bare monoclinic ZrO2(001), etch step *ZrCl + HCl(g) → *ZrCl-Cl + H (on 1 O), where Cl is shared with Zr (HCl splitting its H-Cl bond; once the site has reacted with 1 HCl), 1.07 nm² cell / r2SCAN+rVV10 (remark: the surface is metastable, as it has a lower form) / length of the new Zr-Cl bond in the product: 2.71 Å